Calculated properties

Within r2SCAN+rVV10, the (101) surface of Sc3RuSi3 in Pnma is found to have a work function Φ of 3.66 eV.

a TiSe5(041) slab in Cmcm was studied in r2SCAN+rVV10, where its surface energy equals 0.24 J m-2.